formula; method; remark; reaction energy (each species adsorbed separately) [eV]
the reaction MoO2Br* → MoOBr* + O* on Mo/N-terminated β-Mo2N(001); r2SCAN+rVV10//rev-vdW-DF2; this method puts whole depositions too far uphill; 0.27